DFT results

## PbAs2O6 (space group P-31m)
GGA-PBEsol results
B_0: 124 GPa

## ordered Sn0.4Ge0.2Si0.4 (space group Imm2)
MACE-MPA-0 (machine-learned potential) results
B_0: 61 GPa